Computed values

With GGA-PBEsol, we obtain for Hf3GaC2 (P63/mmc, No. 194) an average volume per atom of 14.7 Å^3/atom.

Calculations on YCr(BO3)2 (R-3) with r²SCAN+U+rVV10 yield a shear modulus μ of 79 GPa and a Young's modulus (Y) of 206 GPa.